{"formula": "Cs2KIrO6", "sg": "Fm-3m", "xc": "r2SCAN50", "computed widest gap near the Fermi level [eV]": 4.405, "computed gap between filled and empty levels [eV]": 4.405}
{"formula": "BaWN3", "sg": "C2/m", "case": "O substituting for N (next to 1 N), 1 in 18", "xc": "HSE", "computed widest gap near the Fermi level [eV]": 1.008, "computed gap between filled and empty levels [eV]": 0.000}
{"formula": "α-AgGaO2", "sg": "R-3m, #166", "case": "Cr(Ga) defect, 25% Cr", "xc": "AM05", "computed widest gap near the Fermi level [eV]": 0.379, "computed gap between filled and empty levels [eV]": 0.379, "experiment": "undoped AgGaO2 (α, R-3m): band gap = 2.4 eV"}
{"formula": "BaTa6O16", "sg": "Amm2", "case": "S substituting for O (site 4 of 10), 1 in 32", "xc": "HSE", "computed widest gap near the Fermi level [eV]": 2.964, "computed gap between filled and empty levels [eV]": 2.964}
{"formula": "ordered CdS0.4Se0.6", "sg": "Cm, #8", "case": "V(S)^{0} defect (site 2 of 2), 30-atom cell", "xc": "DD-r2SCANH", "computed widest gap near the Fermi level [eV]": 1.924, "computed gap between filled and empty levels [eV]": 1.924}
{"formula": "ordered Hf0.25Zr0.5Ti0.25O2", "sg": "C2/m, #12", "xc": "HSE", "computed widest gap near the Fermi level [eV]": 4.100, "computed gap between filled and empty levels [eV]": 4.100}
{"formula": "Ca3AsP2", "sg": "P-62m, #189", "case": "Ca(As)^{0} defect, 36-atom cell", "xc": "r²SCAN", "computed widest gap near the Fermi level [eV]": 0.406, "computed gap between filled and empty levels [eV]": 0.000}
{"formula": "SnGe3O8", "sg": "C2/m", "xc": "MVS", "computed widest gap near the Fermi level [eV]": 2.715, "computed gap between filled and empty levels [eV]": 2.715}